K4SeTe [#166]; DFT-r2SCAN; lowest optical phonon at the zone centre (negative if imaginary): 44.79 cm⁻¹; mean lattice thermal conductivity at 300 K: 1.690 W/(m K); lattice thermal conductivity across the c axis at 300 K: 1.727 W/(m K); lattice thermal conductivity along the c axis at 300 K: 1.615 W/(m K); mean lattice thermal conductivity at 300 K with a single isotope of each element: 1.702 W/(m K)
CdPb3TeSSe2 [#38]; DFT-PBEsol; lowest optical phonon at the zone centre (negative if imaginary): 30.44 cm⁻¹
cobalt telluride CoTe5 [#10], at a pressure of 2 GPa; DFT (LDA); lowest optical phonon at the zone centre (negative if imaginary): -56.75 cm⁻¹
cesium potassium sodium telluride CsKNa2Te2 [#99], (110) biaxial strain, ε∥ = +2.4%, ε⊥ = 0; PET-OMat-S (machine-learned potential); lowest optical phonon at the zone centre (negative if imaginary): 43.10 cm⁻¹